Simulation summary

## Ca$_{6}$SO$_{2}$Cl$_{6}$ (P-31m)
PBEsol+D3 results
bulk modulus: 37 GPa